{"formula": "GaAs(110)–Pt interface", "xc": "r2SCAN with HSE06 band edges", "remark": "this method failed a lab check: a barrier's change between two contacts on one III–V crystal; this method failed a lab check: a barrier's change between two nitrides or other such compounds on Si or Ge", "barrier height ΦBn [eV]": 0.695, "barrier height ΦBp [eV]": 0.530, "measured": "Pt on GaAs: Schottky barrier for electrons 0.94 eV (300 K, vacuum cleaved, C-V), Schottky barrier for holes 0.48 eV (300 K, p-type)"}
{"formula": "trigonal MgI2(0001) grown on α-Zn2SiO4(11-20)", "xc": "r2SCAN+rVV10 with HSE06 band edges", "valence band discontinuity ΔEv (positive if higher in MgI2) [eV]": 1.90, "conduction band discontinuity ΔEc (positive if higher in MgI2) [eV]": 1.19}
{"formula": "Hf6O16SnZr", "sg": "P-42m", "xc": "r²SCAN", "magnetic moment [μB/atom]": 0.00}
{"formula": "GaP(110)–TaSi2 interface", "xc": "r2SCAN with HSE06 band edges", "remark": "this method failed a lab check: a barrier's change between two contacts on one III–V crystal; this method failed a lab check: a barrier's change between two nitrides or other such compounds on Si or Ge", "barrier height ΦBn [eV]": 1.08, "barrier height ΦBp [eV]": 1.15}
{"formula": "MAX-phase Ti2AlN(0001)/hexagonal InGaO3(0001) stack", "xc": "r2SCAN+rVV10", "remark": "this method failed a lab check: work of separation", "ideal work of separation (W_sep) [J/m2]": 4.16}
{"formula": "Hf2ReZn", "sg": "Fm-3m", "xc": "r²SCAN", "E_f [eV per atom]": -0.34}
{"formula": "cubic CaS(100)/tetragonal Ba2OTe(001) stack", "xc": "r2SCAN+rVV10", "ideal work of separation (W_sep) [J/m2]": 0.349, "minimum atom–atom distance between film and substrate [angstrom]": 3.30, "interfacial dipole shift [eV]": 0.186}
{"formula": "bcc Mo(110)/cubic MgAl2O4(110) stack", "xc": "r2SCAN+rVV10", "remark": "this method failed a lab check: work of separation", "ideal work of separation (W_sep) [J/m2]": 1.81}
{"formula": "WTeSe/MoSe2 heterobilayer", "xc": "r2SCAN+rVV10 with HSE06 band edges", "conduction band discontinuity ΔEc (positive if higher in WTeSe) [eV]": -0.0972}
{"formula": "R3m GeTe(11-20) on Imma Zn2SnO4(010) [spinel (110)]", "xc": "r2SCAN+rVV10", "ideal work of separation (W_sep) [J/m2]": 1.39, "minimum atom–atom distance between film and substrate [angstrom]": 1.92, "interfacial dipole shift [eV]": 0.558}
{"formula": "a-Al0.7Si0.3ON0.43–4H-SiC interface", "xc": "r²SCAN", "remark": "a learned potential made the glass", "density of the dielectric [g/cm³]": 2.69, "electronic contribution to the insulator's dielectric constant": 2.88}
{"formula": "Bi2GeO5", "sg": "Cmc21", "case": "(111) surface", "xc": "r²SCAN", "surface energy γ [J/m2]": 0.87}
{"formula": "Pm-3m TbHg(100) on F-43m ZnSe(110), fit 2", "xc": "r2SCAN+rVV10", "remark": "this method failed a lab check: work of separation", "ideal work of separation (W_sep) [J/m2]": 2.09}
{"formula": "cubic GaSb(110) grown on SiC(110) [F-43m]", "xc": "r2SCAN+rVV10 with HSE06 band edges", "valence band discontinuity ΔEv (positive if higher in GaSb) [eV]": 1.81, "conduction band discontinuity ΔEc (positive if higher in GaSb) [eV]": 0.206}
{"formula": "β-Al1.25In0.25Ga0.5O3/β-Ga0.5Al1.5O3, pseudomorphic on β-Al0.5Ga1.5O3(010)", "xc": "a dielectric-dependent hybrid with spin–orbit coupling", "conduction band discontinuity ΔEc (positive if higher in β-Ga0.5Al1.5O3) [eV]": 0.757, "calculated energy gap of β-Al1.25In0.25Ga0.5O3 [eV]": 6.02, "calculated energy gap of β-Ga0.5Al1.5O3 [eV]": 6.78}
{"formula": "Pt3InSn", "sg": "R-3m", "xc": "r²SCAN", "ρ [g/cm³]": 14.25, "cohesive energy Ec [eV per atom]": 5.06, "density of states at the Fermi energy [per eV per atom]": 0.279}